DFT results

NbS2Cl2 [C2/m], sheet, 1 layer | DFT-LDA | ionization potential (IP): 5.8 eV
Ge₂SiC [P-4m2, no. 115] | rev-vdW-DF2 | N(E) within ~0.4 eV of E_F: 0.083 states/eV per atom
RhCu₂(001) slab [I4/mmm, no. 139], film 21.8 angstroms in thickness | DFT (PBE) | electron work function: 4.5 eV
TaW₂ZrSe₈ [Pmm2, no. 25] | r²SCAN+rVV10 | N(E) within ~0.4 eV of E_F: 0.415 states/eV per atom
ordered Mg₀.₅Zn₀.₅O(11-20) slab [R3m, no. 160], film 4.8 angstroms in thickness | AM05 | ionization potential (IP): 5.3 eV
ordered AlS₀.₅Se₀.₅ [P-6m2, no. 187] | DFT-LDA | m_h* (harmonic average over directions): 0.465 m0 | Voigt–Reuss–Hill shear modulus: 19.67 GPa | Hill-averaged Young's modulus: 49.44 GPa | second-order elastic constant C11: 108.3 GPa | second-order elastic constant C12: 28.19 GPa | second-order elastic constant C13: 10.42 GPa
YLuO₃(11-20) slab [P3m1, no. 156], film 3.6 angstroms in thickness | DFT (PBEsol) | calculated direct gap E_g,dir: 3.120 eV
ordered W₀.₅Mo₀.₅P₁.₅As₀.₅ [Cm, no. 8], selenium incorporated on the arsenic sublattice (SeAs), 16.7% Se substitution | AM05 | N(E) within ~0.4 eV of E_F: 0.379 states/eV per atom